Computed values

## OH-terminated α-cristobalite SiO2(101) with 4.9 OH nm⁻² as single silanols, reaction O-H* + SiH3(NSi2H6) → O-SiH2(NSi2H6)* + H2 (first ligand exchange), 1.63 nm² supercell
r2SCAN+rVV10 results
remark: charges from the smooth valence density
net charge on the reacting O atom from Bader analysis of the transition state: -1.55 e
net charge on the reacting Si atom from Bader analysis of the transition state: 2.84 e

## monoclinic ScAl7N8 [Cm], C_i, ordered alloy
HSE06 hybrid DFT results
shortest C–N bond length, q = -2: 1.49 Å

## gas-phase reaction HfI4 + Si(CH3)(OSiH3)3 → Hf(CH3)I3 + SiI(OSiH3)3, second reactant: a molecular model of a methyl; surface modeled: a low-k organosilicate
transition-state theory with Eckart tunneling on PBE0-D3(BJ)//ωB97X-D3(BJ) results
remark: not checked against measurements; another of the model's groups binds in the highest saddle, which may lie too low
log₁₀ of the rate coefficient in cm³ molecule⁻¹ s⁻¹ at 100 °C in the high-pressure limit: -35.6
log₁₀ of the rate coefficient in cm³ molecule⁻¹ s⁻¹ at 200 °C in the high-pressure limit: -31.6
log₁₀ of the rate coefficient in cm³ molecule⁻¹ s⁻¹ at 300 °C in the high-pressure limit: -28.9
log₁₀ of the rate coefficient in cm³ molecule⁻¹ s⁻¹ at 400 °C in the high-pressure limit: -27.0

## the gas-phase dissociation SnCl4(OH2) → SnCl4 + H2O
ωB97M-V//ωB97X-D3(BJ) results
remark: not checked against measurements
bond cleavage energy at 0 K: 0.28 eV

## an O vacancy with 2 N in place of 2 O beside it near the interface of amorphous Al2O3 on bixbyite In2O3(001), 0.1 Å into the amorphous Al2O3 from interface 1
HISS results
remark: one site in one model; shallow levels aren't counted; includes a wider rearrangement of the stack
ground-state defect charge q for εF at the valence-band maximum of In2O3 (bixbyite): 3 e
most stable charge state for EF at the bixbyite In2O3 CBM: 0.00 e

## decomposition of adsorbed Zn(C2H5)F to adsorbed ZnF and adsorbed C2H5 on the W(110) surface
rev-vdW-DF2 results
remark: this method missed its lab check; no saddle, as the path falls straight to the products; further bonds break past the saddle; the top lies below the separated reactants or products
maximum energy along the proposed reaction path, relative to the gas-phase reactant: -2.13 eV

## tetragonal TlTe [I4/mcm], r2SCAN-relaxed structure
HSE06 + Boltzmann transport with a constant mean free path results
remark: not checked against measurements; without dispersion, so weakly bound layers or chains may lie too far apart
transverse Lorentz-force magnetoresistance Δρ/ρ (mean over three axes, B × MFP = 100 T nm): 3.5 %
transverse Lorentz-force magnetoresistance Δρ/ρ (mean over three axes, B × MFP = 1000 T nm): 55 %
orbital magnetoresistance with field parallel to current (average of three axes, B times mean free path = 100 T nm): 1.7 %
orbital magnetoresistance with field parallel to current (average of three axes, B times mean free path = 1000 T nm): 15 %

## β-Si3N4(0001) with surface group densities of 6.0 nm⁻² for NH2 and 6.0 nm⁻² for NH, etch step (*N)2(*NH)Ge(NH2) + HF(g) → (*N)2(*NH)GeF + NH3(g) (HF replacing NH2; Ge in place of the reacting Si atom), 1.50 nm² surface cell
r2SCAN+rVV10 results
change in outward dipole moment per cell after the reaction step and removal of any gaseous product, relative to the surface before the step: -0.19 e Å

## aqueous cleavage of the Si-O bond of SiH2(OH)-OSiH3 (a cluster model of hydrogen silsesquioxane) by acid hydrolysis with H3O⁺, 3 added explicit waters, c(etchant) = 1 mol/L, along the associative path
ωB97M-V/C-PCM//B3LYP-D4 results
remark: this method missed its lab check; probably too high, as the hydronium must stay beside the bond
G(reactant complex) − G(separated reactants) at 25 °C: 37.5 kJ mol⁻¹
ΔG of the adduct intermediate with respect to the separate reactants at 25 °C: 77.0 kJ mol⁻¹
product-complex free energy at 25 °C, referenced to the free reactants: 59.6 kJ mol⁻¹

## gas-phase oxidative addition RhCp(CO) + SiH2Cl2 → RhH(SiHCl2)Cp(CO)
ωB97X-D3(BJ) results
entropy of reaction at 298 K and 1 bar: -183.1 J/(mol K)
ΔZPE_rxn: 8.7 kJ mol⁻¹

## clean amorphous InGaZnO4, Cl atom (bonded to Al, and to Zn of the surface) of intact adsorbed AlCl3, 0.86 nm⁻² coverage
PBEsol ΔSCF on r2SCAN+rVV10 geometries results
remark: not checked against measurements; one small patch, and a learned potential made the glass
Cl 2p3/2 BE shift (reference: Cl attached to Al in AlCl3 vapor): -1.89 eV

## the gas-phase dissociative ionization e⁻ + AlH3(NCMe) → AlH2(NCMe)⁺ + H + 2 e⁻, NCMe: acetonitrile
ωB97M-V//ωB97X-D3(BJ) results
remark: not checked against measurements
Eth (thermochemical, 0 K): 8.79 eV

## silicon (100)-(2×1) with a single hydrogen on each dimer atom, etch step (*Si)2Si(OH)2 + HF(g) → (*Si)SiF(OH)2 + *SiH (HF breaking the Si-Si back bond; once the site has reacted with 1 H2O), 1.18 nm² surface cell
transition-state theory on ωB97M-V//r2SCAN+rVV10 results
remark: r2SCAN+rVV10 missed its lab check on barriers
log10 of the pseudo-first-order rate constant in s⁻¹ per free site, from the gas at 1 Torr and 25 °C: -17.2
log10 of the pseudo-first-order rate constant in s⁻¹ per free site, from the gas at 1 Torr and 250 °C: -8.8
log10 of the pseudo-first-order rate constant in s⁻¹ per free site, from the gas at 1 Torr and 600 °C: -4.2
log10 of the unimolecular rate constant in s⁻¹ at 25 °C, adsorbed state to transition state: -13.3
log10 of the unimolecular rate constant in s⁻¹ at 250 °C, adsorbed state to transition state: -2.3
log10 of the unimolecular rate constant in s⁻¹ at 600 °C, adsorbed state to transition state: 3.7

## the gas-phase dissociative electron attachment e⁻ + NbCl4(NCO) → NbCl4⁻ + NCO
r2SCAN-D4//ωB97X-D3(BJ) results
remark: not checked against measurements
Eth (thermochemical, 0 K): 0.89 eV

## the Σ3 (110)/(114)[1-10] asymmetric tilt grain boundary in fcc Ir
LAK + Landauer transport results
remark: the same calculation in r2SCAN missed its lab check
RA: 0.394 fΩ m²
average electron reflection coefficient, incident from the (110) grain: 43.6 %
average electron reflection coefficient, incident from the (114) grain: 44.5 %
area-normalized Landauer conductance: 1.118 ×10¹⁵ S/m²

## NbSi2 [P6222], randomly placed Nb atoms on Si sites, 12.2 per 100 lattice sites, or 18% of the Si sites
r2SCAN on PBEsol geometries results
approximate relative contribution of niobium to the PDOS at EF: 89 %
approximate relative contribution of silicon to the PDOS at EF: 11 %

## gas-phase electron-impact dissociative ionization e + AlHCl2 → AlHCl⁺ + Cl + 2e
PBE0-D3(BJ)//ωB97X-D3(BJ) results
remark: not checked against measurements
Eth (thermochemical, 0 K): 12.46 eV

## Br-covered Si(001)-2×1, neutral As atom on Si's site, 2.36 nm² cell
RPBE//r2SCAN+rVV10 results
remark: r2SCAN+rVV10 missed its lab check
segregation energy from the ninth to the top atomic layer, negative if favourable: 0.38 eV
segregation energy from the ninth to the second atomic layer, negative if favourable: -0.02 eV
E(layer 3, between dimer rows) − E(layer 9): 0.09 eV
E(layer 3, under a dimer row) − E(layer 9): 0.01 eV
segregation energy from the ninth to the fourth atomic layer (between the dimer rows), negative if favourable: 0.03 eV
layer-9-to-layer-4 segregation energy, beneath-dimer-row position, negative values favour segregation: -0.03 eV

## gaseous SnF4(CO), name: carbonyltetrafluorotin
PBE0-D3(BJ)//ωB97X-D3(BJ) results
remark: not checked against measurements; DFT may falsely share the charge between the ion's pieces
ionization energy (adiabatic, cation in loosely held pieces): 12.06 eV

## wurtzite ZnO [P63mc], Sc_Zn, +1 charge state, 1 × 10²⁰ defects per cm³, excluding phonon scattering by free carriers
HSE06 (partly with r2SCAN force constants) + T-matrix and Boltzmann transport results
remark: the same calculation in r2SCAN missed its lab check on dopants that give free carriers; the defect's scattering is probably a little low
κL (⊥ c, 300 K): 48.0 W m-1 K-1
lattice contribution to the thermal conductivity in the c direction at room temperature: 46.2 W m-1 K-1

## a-InGaZnO (In:Ga:Zn = 3:1:1), Zn atom (neighbours O at 1.88, 1.93 and 2.00 Å; nearest metal In at 3.00 Å; 2.36 Å from the defect) at an O vacancy (charge +2; the missing O was bonded to 2 In and 2 Zn; nearest metals In at 2.2 Å, In at 2.3 Å, Zn at 2.4 Å, Zn at 2.8 Å and Zn at 3.0 Å)
HSE06 ΔSCF on r2SCAN geometries results
remark: not checked against measurements; a learned potential made the glass; without the cell's charged background, about 0.2 eV higher per unit of positive charge
ΔBE(Zn 2p) relative to the Zn mean in the defect-free film: 0.55 eV

## gas-phase dissociative ionization e⁻ + AsMe2(iPr) → AsMe(iPr)⁺ + CH3 + 2 e⁻
CCSD(T)//ωB97X-D3(BJ) results
remark: not checked against measurements
Eth (thermochemical, 0 K): 10.22 eV

## the gas-phase ion-pair formation e⁻ + AlH2(OMe) → AlH(OMe)⁺ + H⁻ + e⁻
ωB97M-V//ωB97X-D3(BJ) results
remark: not checked against measurements
Eth (thermochemical, 0 K): 9.59 eV

## CoSi [P213], Mg on Co's site
RPBE results
remark: not checked against measurements; may not be converged with the cell's size
formation energy above that of the most favorable Mg site, at the Co-rich extreme where the formation energy of a native defect falls to zero: 2.91 eV
formation energy above that of the most favorable Mg site, at the Si-rich extreme where the formation energy of a native defect falls to zero: 0.00 eV
formation energy relative to the most stable Mg site, at the midpoint of the chemical potential range: 1.19 eV